{"formula": "K2Ge2TaNbO10", "sg": "P-1", "xc": "r2SCAN", "elastic shear modulus [GPa]": 50, "modulus of elasticity in tension [GPa]": 123}
{"formula": "Cu2In3Sn", "sg": "Fmm2", "xc": "PBEsol", "elastic shear modulus [GPa]": 35, "modulus of elasticity in tension [GPa]": 91}
{"formula": "YCu3Be2", "sg": "P6/mmm", "xc": "r2SCAN", "elastic shear modulus [GPa]": 54, "modulus of elasticity in tension [GPa]": 141}
{"formula": "Co2FeGa", "sg": "Fm-3m", "xc": "r2SCAN", "elastic shear modulus [GPa]": 105, "modulus of elasticity in tension [GPa]": 269}